Calculated properties

Within RPBE ΔSCF on r2SCAN+rVV10 geometries, a C atom (in CH2O; bonded to H and O, and to 3 Ta of the surface) of reacted HCOOH (split into CH2O (on Ta) and O (on Ta)) on bare θ-TaN(0001), ending in Ta (coverage 1.12 per nm²) (remark: its lab check passed, but had no case like this; the surface is metastable, as it has a lower form; other products may be lower) is found to have a C 1s BE (vs. EF, one-point calibration to experiment) of 284.49 eV.
A C atom (bonded to 3 H and C) of intact adsorbed HNEtMe on Mo(110) (clean surface) (coverage 0.89 per nm²) was studied in RPBE ΔSCF on r2SCAN+rVV10 geometries (remark: its lab check passed, but had no case like this), where its C 1s BE (vs. EF, one-point calibration to experiment) equals 285.00 eV.
A C atom (bonded to 3 F and C; C-F 1.32 to 1.37 Å, C-C 1.54 Å) of intact adsorbed hexafluoroacetylacetone (enol) on pristine MgO (100) facet (coverage 0.71 per nm²) was studied in PBEsol ΔSCF on r2SCAN+rVV10 geometries (remark: its lab check passed, but had no case like this; at best metastable, as a reacted form is lower; a bond of the surface opens; less sure, as electrons probably drifted into a level that the hole pulls down), where its EB(C 1s) (adsorbate-free surface E_vac = 0, calibrated to one experimental line) equals 296.63 eV.
Within r2SCAN ΔSCF on r2SCAN+rVV10 geometries, a C atom (bonded to 2 H, C and Si) of intact adsorbed (3-aminopropyl)triethoxysilane on bare Ru(0001) (coverage 0.63 per nm²) (remark: its lab check passed, but had no case like this) is found to have a C 1s BE (vs. EF, one-point calibration to experiment) of 284.53 eV.
Within r2SCAN ΔSCF on r2SCAN+rVV10 geometries, a C atom (in C2H5OSb; bonded to 2 H, O and C) of the adsorbed product of the step O-H* + O-Sb(OEt)2* → (O)2Sb(OEt)* + EtOH (earlier: Sb(OEt)3 binds at O-H and loses OEt as EtOH) on amorphous SiO2 with 4.1 OH per nm² (coverage 0.69 per nm²) (remark: its lab check passed, but had no case like this; one small patch, and a learned potential made the glass; the surface is metastable, as it has a lower form; the product may have lower forms; less sure, as electrons probably drifted into a level that the hole pulls down) is found to have an EB(C 1s) (adsorbate-free surface E_vac = 0, calibrated to one experimental line) of 291.71 eV.
Within RPBE ΔSCF on r2SCAN+rVV10 geometries, a C atom (in C14H17Ru; bonded to H and 2 C, and to 3 Ta of the surface) of reacted Ru(EtCp)2 (split into C14H17Ru (on Ta) and H (on Ta)) on Ta(110) (clean surface) (coverage 0.81 per nm²) (remark: its lab check passed, but had no case like this; other products may be lower) is found to have a C 1s BE (vs. EF, one-point calibration to experiment) of 284.57 eV.
A C atom (bonded to H, N and 2 C; one of 2 alike) of intact adsorbed SiH3(NiPr2) on bare (-111) surface of monoclinic HfO2 (coverage 0.76 per nm²) was studied in PBEsol ΔSCF on r2SCAN+rVV10 geometries (remark: its lab check passed, but had no case like this; at best metastable, as a reacted form is lower), where its EB(C 1s) (adsorbate-free surface E_vac = 0, calibrated to one experimental line) equals 290.69 eV.
Within HSE06 ΔSCF on r2SCAN+rVV10 geometries, a C atom (bonded to 2 H, O and C) of intact adsorbed EtOH on anatase TiO2(101) fluorinated to 5.2 terminal and 5.2 bridging F per nm² (coverage 0.86 per nm²) (remark: its lab check passed, but had no case like this) is found to have an EB(C 1s) (adsorbate-free surface E_vac = 0, calibrated to one experimental line) of 292.99 eV.
A C atom (bonded to 2 H, N and C; C-N 1.48 Å, C-C 1.52 Å) of intact adsorbed Hf(NEtMe)4 on clean In2O3(111) (bixbyite, space group Ia-3) (coverage 0.56 per nm²) was studied in HSE06 ΔSCF on r2SCAN+rVV10 geometries (remark: its lab check passed, but had no case like this), where its EB(C 1s) (adsorbate-free surface E_vac = 0, calibrated to one experimental line) equals 291.19 eV.
Within PBEsol ΔSCF on r2SCAN+rVV10 geometries, a C atom (in C9H9O3Ru; bonded to 2 H, C and Ru; C-C 1.44 Å, C-Ru 2.21 Å) of the adsorbed product of the step Ru(dmbd)(CO)3 → C9H9O3Ru* + H* (Ru(dmbd)(CO)3 dissociates at a C-H bond of one of the diene's methyls; dmbd = 2,3-dimethylbutadiene) on Pt(111), with a quarter layer of O in fcc hollows (2×2) (coverage 0.94 per nm²) (remark: its lab check passed, but had no case like this; the program warned about the relaxation's electronic state; the product may have lower forms) is found to have a C 1s BE (vs. EF, one-point calibration to experiment) of 283.32 eV.
Within RPBE ΔSCF on r2SCAN+rVV10 geometries, a C atom (bonded to 2 H and 2 C; one of 2 alike) of intact adsorbed tricarbonyl(1,3-cyclohexadiene)ruthenium on Co(0001) (clean surface) (coverage 1.19 per nm²) (remark: its lab check passed, but had no case like this; the hole is probably overscreened in this small cell; a charge-transfer final state, so the main line may lie higher) is found to have a C 1s BE (vs. EF, one-point calibration to experiment) of 284.83 eV.
Within RPBE ΔSCF on r2SCAN+rVV10 geometries, a C atom (in C4H10AlO; bonded to 3 H and C; one of 2 alike) of the adsorbed product of the step AlMe2(OiPr) → AlMe(OiPr)* + Me* on Al(111) (clean surface) (coverage 0.91 per nm²) (remark: its lab check passed, but had no case like this; the product may have lower forms; the hole is probably overscreened in this small cell) is found to have a C 1s BE (vs. EF, one-point calibration to experiment) of 285.49 eV.
A C atom (in C2H3O2; bonded to 2 O and C) of reacted acetic acid (split into C2H3O2 (on Y) and H (on O)) on fluorinated (111) surface of cubic bixbyite Y2O3 with 3.1 bridging F atoms per nm² (coverage 0.52 per nm²) was studied in HSE06 ΔSCF on r2SCAN+rVV10 geometries (remark: its lab check passed, but had no case like this; other products may be lower; less sure, as electrons probably drifted into a level that the hole pulls down), where its EB(C 1s) (adsorbate-free surface E_vac = 0, calibrated to one experimental line) equals 293.84 eV.
A C atom (in C6H18N3Ti; bonded to 3 H and N; 2.9 Å above the adsorbate-free surface's top heavy atom) of reacted TiCp(NMe2)3 (split into C6H18N3Ti (on Si and Ti) and C5H5 (on Ti)) on pristine C54 TiSi2(001) (coverage 0.64 per nm²) was studied in PBEsol ΔSCF on r2SCAN+rVV10 geometries (remark: its lab check passed, but had no case like this; the thin slab distorts; the surface is metastable, as it has a lower form; other products may be lower), where its C 1s BE (vs. EF, one-point calibration to experiment) equals 285.93 eV.
A C atom (in CH3; bonded to 3 H, and to 3 Cu of the surface; one of 2 alike) of the adsorbed product of the step AlMe2* → AlMe* + Me* (earlier: AlMe3 monomer dissociates at its bond to Me) on Cu(111) (clean surface) (coverage 1.14 per nm²) was studied in r2SCAN ΔSCF on r2SCAN+rVV10 geometries (remark: its lab check passed, but had no case like this; the product may have lower forms), where its C 1s BE (vs. EF, one-point calibration to experiment) equals 283.70 eV.
Within r2SCAN ΔSCF on r2SCAN+rVV10 geometries, a C atom (bonded to 2 H, O and C; one of 4 alike) of intact adsorbed Si(OEt)4 on pristine GaAs (110) facet (coverage 0.74 per nm²) (remark: its lab check passed, but had no case like this; less sure, as electrons probably drifted into a level that the hole pulls down) is found to have an EB(C 1s) (adsorbate-free surface E_vac = 0, calibrated to one experimental line) of 291.69 eV.